cubic copper (Cu) [Fm-3m, no. 225], atomic hydrogen adsorbed on the (111) surface, H* in the middle of the terrace (CN = 2 to terrace Cu), one adsorbate per 7.6 Å step length, non-reconstructed (332) vicinal slab, 11.7 Å terraces, close-packed B-step with a triangular microfacet
functional: PBEsol
remark: not checked against measurements; sensitive to the k-mesh
E − E(most stable terrace site): 0.14 eV

In-on-Al substitutional defect near the amorphous Al₂O₃/amorphous InGaZnO₄ heterointerface, 0.2 Å deep in the a-InGaZnO₄ layer measured from interface 1, bonded to 5 O
functional: HISS
remark: one site in one model; a metastable level in HSE06; the same calculation in HSE06 missed its lab check
trap energy E_T − E_V for the +2/+1 transition, with respect to the a-InGaZnO₄ valence band: 2.38 eV
trap energy E_T − E_V for the +1/0 transition, with respect to the a-InGaZnO₄ valence band: 1.32 eV

Mo(NMe2)4 adsorbed on amorphous SiO2 with 2.1 OSiMe3 and 2.1 OH per nm², coverage 0.69 × 10¹⁴ cm⁻², molecular state
functional: RPBE-D3//r2SCAN+rVV10
remark: not checked against measurements; one small patch, and a learned potential made the glass; the surface is metastable, as it has a lower form
adsorption energy (negative if bound): -0.78 eV

interstitial H in amorphous InGaZnO4 (cooled at 270 K/ps), 168-atom sample no. 2, Fermi level at the conduction band minimum, against ½H2
functional: DD-PBE0
remark: a learned potential made the glass; the activation energy is too high, to judge by measurements
E_f + E_m (lowest formation energy, long-range migration barrier), q = +1: 0.71 eV

amorphous In-Ga-Zn oxide (In:Ga:Zn = 2:1:2), Zn atom (neighbours O at 1.91, 1.92, 1.95 and 1.98 Å; nearest metal Zn at 2.81 Å; 2.4 Å from the defect) at interstitial H (charge +1; as a hydroxyl; nearest metals Zn at 2.4 Å, In at 2.5 Å, Ga at 2.5 Å, Ga at 2.5 Å and Zn at 2.6 Å)
functional: HSE06 on r2SCAN geometries
remark: such values missed their lab check; a learned potential made the glass
zinc-67 quadrupolar coupling C_Q: 17.4 MHz
quadrupole asymmetry parameter η: 0.89

Hf₀.₅Zr₀.₅O₂ (polar orthorhombic Pca2₁) doped with Mg on 3.12% of the cation sublattice and charge-balanced by vacancies on 1.56% of O sites, ε = +2% (biaxial), (111) film, Zr₁₆Hf₁₅MgO₆₃ SQS supercell, uniform P reversal along the tetragonal-mediated path
functional: r2SCAN+rVV10
average anion displacement during polarization switching, measured against the cations: 0.490 angstrom
effective charge of an anion over its travel: -1.95 e

RhSi [P213], free-standing 0.45 nm diameter [111] nanowire, 10 atoms per repeat, as Rh5Si5, 300 K, current along the wire
functional: r2SCAN
remark: not checked against measurements; partly reconstructed from the ideal cut; very sensitive to the Fermi level
G_ball: 1.11 G₀
Sharvin conductance per unit area: 0.545 ×10¹⁵ S/m²
ballistic G/A as a fraction of the bulk value: 5.45
conductivity relative to bulk at the same constant relaxation time: 7.28

Hg + Tl system (two neutral atoms in free space), lowest state found, repulsive part of V(R), classical collision of moving Hg with stationary Tl, lab-frame projectile energy
functional: scalar-relativistic r2SCAN
remark: not checked against measurements
nuclear stopping cross section at 198 eV: 624 eV Å²
nuclear stopping cross section at 594 eV: 1240 eV Å²
nuclear stopping cross section at 1981 eV: 2430 eV Å²
nuclear stopping cross section at 5944 eV: 4200 eV Å²

Na + Ni system (two neutral atoms in free space), lowest-energy electronic state found
functional: scalar-relativistic r2SCAN
highest occupied orbital eigenvalue ε_H at 0.45 Å: -4.35 eV
highest occupied orbital eigenvalue ε_H at 0.5 Å: -3.98 eV
highest occupied orbital eigenvalue ε_H at 0.6 Å: -3.52 eV
highest occupied orbital eigenvalue ε_H at 0.7 Å: -3.18 eV
highest occupied orbital eigenvalue ε_H at 0.8 Å: -2.73 eV
highest occupied orbital eigenvalue ε_H at 0.9 Å: -2.48 eV

orthorhombic hafnium(IV) oxide (HfO₂) [Pca2₁, no. 29], Lu substituting for Hf, net magnetization 1 μB (q = 0), 0 μB (q = -1)
functional: r2SCAN
remark: the same atoms are lower as another defect; such energies were too low in their lab check
vertical PL energy, conduction band electron captured by the defect at q = 0: 4.11 eV
vertical photoionization energy for hole emission from charge state 0: 0.83 eV

Si(111) with a full layer of H, one on each top Si atom, etch step (*Si)3SiH + HF(g) + HF(g) → (*Si)3SiF + HF(g) + H2(g) (HF replacing H, with a second HF as the proton's relay), 1.15 nm² surface cell
functional: r2SCAN+rVV10
lower bound on the imaginary frequency of the first-order saddle point: 1046 cm⁻¹

hafnon (hafnium(IV) silicate), F interstitial, lowest-energy structure on the migration pathway
functional: PBEsol
remark: a rival form or path lies close; not checked against measurements
relaxation volume of the defect with charge +1, electron chemical potential at the VBM: 8.0 Å^3
relaxation volume in charge state +1 with the Fermi level at the conduction band minimum: 11.7 Å^3

freestanding (011)-oriented ZrO₂ thin film 8 cation layers thick, cut from the ferroelectric orthorhombic Pca2_1 phase, top and bottom surfaces each with 5 adsorbed H₂O per 38 Å² cell, polar direction c
functional: r2SCAN+rVV10
remark: not checked against measurements
cation layer 7–8 spacing (numbering from the +P face): 1.803 angstrom

amorphous Si₄₂C₁₀O₆₄ cell representing H-free SiOC with 9 at.% C, one Cl2 molecule, at the migration bottleneck of one glass model, inside a ring with 10 Si, 1 C and 9 O members, centred 2.39 Å from the nearest atom before gas insertion, tightest contact 2.62 Å from guest Cl to host O
functional: r2SCAN+rVV10
remark: not checked against measurements; the glass is a bond-switching model; for the intact gas, which may also react with the glass
permeation activation energy E_P (maximum along the most favorable pathway through the glass, measured from the free gas): 0.94 eV
E_a for diffusion (highest transition state on the easiest route through the glass vs. the most stable site): 1.60 eV
zero-point vibrational energy correction to the permeation barrier height: 0.04 eV

initially bare RuAl(110), after adsorbing 8.0 S per nm², 1.00 nm² cell
functional: r2SCAN+rVV10
remark: r2SCAN+rVV10's magnetism here may be an artefact
initial-state mean Bader charge of the surface ruthenium atoms that go on to bond 2 added S: -1.83 e
post-modification mean Bader charge of surface Ru bound to 2 added S: -1.14 e
mean interatomic distance, prior to modification, along the Ru–Al back bonds that stay intact, for surface Ru binding 2 added S: 2.577 angstrom
post-modification average Ru–Al back-bond distance (unbroken bonds) at surface Ru sites with 2 added S: 2.625 angstrom

Si on the Co site at the coincidence interface between B20 CoSi(001) and N-terminated TiN(111), one antisite atom per 1.15 nm², 6:15 coincidence of surface cells, 0° rotation, TiN strained by 1.5% and -2.4%
functional: r2SCAN
remark: not checked against measurements; an idealized interface, with no sites tried inside the TiN; may not be fully relaxed; the host has moments that may be an artifact; the interface was relaxed in a higher electronic state
free-surface segregation energy from a substitutional site in bulk CoSi (negative if bound) (antisite atom on the TiN fracture surface): -4.03 eV